Within DFT-r2SCAN, Rh2FeGa (P4/mmm) is found to have a volume of 13.4 Å3/atom.

Within PET-OMAD-S (machine-learned potential), Na2CdGeTe2Se2 (C2) (remark: without LO-TO splitting) is found to have a highest phonon wavenumber at q = 0 (without LO–TO splitting) of 276 1/cm.

TiNb2Mo3 (Cmm2) ((100) plane strained biaxially by +2.4%) was studied in vdW-DF2, where its DOS within ~0.2 eV of E_F equals 1.180 states/eV per atom, its strain energy E_s equals 16.25 meV atom⁻¹ and its average of the two in-plane principal stresses (tension taken as positive) equals 6.004 GPa.

Cd4BeSeTe4 (R3m) was studied in DFT-r2SCAN, where its volume equals 31.4 Å3/atom.